Calculations on interstitial B near the interface of SiO2 on Si(001) (model 2) (0.6 Å into the Si from interface 1, bonded to 2 O + 1 Si at charge +1, bonded to 2 O + 1 Si at charge -1, Fermi level at the VBM of Si, against α-rhombohedral B) with HSE (remark: one site in one model; includes a wider rearrangement of the stack; not converged with the cell's size; not checked against measurements) yield a formation energy (charge +1) of 0.93 eV, a formation energy (charge 0) of 1.28 eV and a formation energy (charge -1) of 2.43 eV.